At the HSE06 level, a titanium-on-scandium substitution in Cr4TaSc (F-43m) (1 out of 4) shows a substitutional energy of -0.91 eV.